Within r2SCAN with half a core hole, an O atom (neighbours Zn at 2.04 Å (which has 4 O), In at 2.08 Å (5 O), Zn at 2.09 Å (4 O), In at 2.11 Å (5 O); 2.75 Å from the defect) at an O vacancy (charge 0; the missing O was bonded to 2 In and 1 Zn; nearest metals Zn at 1.7 Å, In at 1.8 Å, In at 2.2 Å, Zn at 2.7 Å and Zn at 3.1 Å) in amorphous InGaZnO4 (remark: such values missed their lab check; a learned potential made the glass) is found to have an O K-edge XANES onset shift (same atom, with defect minus without) of -0.67 eV and an E$_{centroid}$(with defect) − E$_{centroid}$(without defect) for the same atom's O K-edge absorption of -0.19 eV.